- Mg₂CdS₃ (magnesium cadmium sulfide) [Cc, no. 9]: HSE theoretical minimum direct band gap 3.63 eV
- Bi₂TeO₆ [Cmce, no. 64]: HSE theoretical minimum direct band gap 2.86 eV
- Ca2TiSnSi2O10 [P-1]: HSE theoretical minimum direct band gap 5.12 eV, mass per unit volume 4.04 g/cm3, signed distance to the hull of all other phases (positive above) 3 meV atom⁻¹
- GaPSe₂S₂ [P222, no. 16]: HSE theoretical minimum direct band gap 2.82 eV
- ordered Hg₀.₇₅Zn₀.₂₅Se [P4̄3m, no. 215]: HSEsol theoretical minimum direct band gap 0.33 eV, theoretical band gap including spin-orbit coupling 0.20 eV, mass per unit volume 7.64 g/cm3, signed distance to the hull of all other phases (positive above) 10 meV atom⁻¹
- KCuTiSe3 [P21/m]: HSE theoretical minimum direct band gap 0.81 eV
- SrMgSi (strontium magnesium silicide) [Pnma, no. 62]: HSE theoretical minimum direct band gap 0.40 eV
- ordered CdSiAs₀.₅P₁.₅ [C2, no. 5]: HSE theoretical minimum direct band gap 1.88 eV